Task: estimate the PET-MAD-S 1.6 (machine-learned potential) result for Si substituting for Al in TiTaAlC in P-3m1 (1 in 8).
Answer: substitution energy E$_{sub}$ -0.06 eV

Q: What does PBEsol give for a substitutional Mo atom (Mo$_{\mathrm{Ti}}$) in α-Ti in P6$_3$/mmc (under +1.6% of biaxial strain in the (0001) plane, 1 in 36)?
A: The substitution energy E$_{sub}$ is 0.66 eV.

Task: estimate the PBEsol result for an As dopant on a Si site (As$_{\mathrm{Si}}$) (site 1 of 7) in ordered Ge$_{0.125}$Si$_{0.875}$ in Pm (1 in 28).
Answer: substitution energy E$_{sub}$ 0.44 eV

Q: What does PET-OMAD-S (machine-learned potential) give for a Zr dopant on a Hf site (Zr$_{\mathrm{Hf}}$) in Hf$_2$CN in R$\bar{3}$m (1 in 14)?
A: The substitution energy E$_{sub}$ is 0.07 eV.

Q: What does WC give for a N dopant on a S site (N$_{\mathrm{S}}$) in Cs$_4$SnS$_4$ in P$\bar{4}$3m (1 in 16) (remark: doubtful: it includes the strain energy of another functional's geometry)?
A: The substitution energy E$_{sub}$ is 4.08 eV.

Q: What does PET-OMat-S (machine-learned potential) give for an Al dopant on a Sn site (Al$_{\mathrm{Sn}}$) in HfNiSn half-Heusler (1 in 8)?
A: The substitution energy E$_{sub}$ is 0.33 eV.

Task: estimate the PBEsol result for a Nb dopant on a Ti site (Nb$_{\mathrm{Ti}}$) in Hf$_3$TiAl$_2$C$_2$ in P3m1 (1 in 4).
Answer: substitution energy E$_{sub}$ 0.09 eV

Q: What does PBE give for an As dopant on a Si site (As$_{\mathrm{Si}}$) (site 4 of 4) in ordered W$_{0.75}$Mo$_{0.25}$Si$_2$ in P2/m (1 in 16)?
A: The substitution energy E$_{sub}$ is 1.29 eV.

Task: estimate the SevenNet-l3i5 (machine-learned potential) result for F substituting for N in Ti3CN2 in P-3m1 (1 in 8).
Answer: substitution energy E$_{sub}$ -0.44 eV

Q: What does MACE-MPA-0+D3(BJ) (machine-learned potential) give for a Ge dopant on a Sb site (Ge$_{\mathrm{Sb}}$) (site 1 of 2) in Bi$_2$Sb$_2$STe$_5$ in Cm (1 in 6)?
A: The substitution energy E$_{sub}$ is 0.15 eV.

Task: estimate the PET-MAD-S 1.6 (machine-learned potential) result for Ta substituting for Au in Au in Im-3m (1 in 32).
Answer: substitution energy E$_{sub}$ 0.20 eV

Q: What does SevenNet-0 (machine-learned potential) give for a Se dopant on an As site (Se$_{\mathrm{As}}$) in CuAu-ordered Ga$_{0.5}$Al$_{0.5}$As in P$\bar{4}$m2 (1 in 16)?
A: The substitution energy E$_{sub}$ is -0.38 eV.

Task: estimate the SevenNet-l3i5+D3(BJ) (machine-learned potential) result for I substituting for Se in marcasite-type FeSe2 in Pnnm (1 in 16).
Answer: substitution energy E$_{sub}$ 0.82 eV

Task: estimate the PET-OMat-S (machine-learned potential) result for Sb substituting for As in Al3P2As in P3m1 (1 in 4).
Answer: substitution energy E$_{sub}$ 1.12 eV

Task: estimate the PBEsol result for Cu substituting for Co in CoNi3O4 in P2/m (1 in 4).
Answer: substitution energy E$_{sub}$ 0.27 eV

Task: estimate the PBE result for a substitutional Mn atom (Mn$_{\mathrm{Fe}}$) in Fe in I4/mmm (1 in 32).
Answer: substitution energy E$_{sub}$ -0.16 eV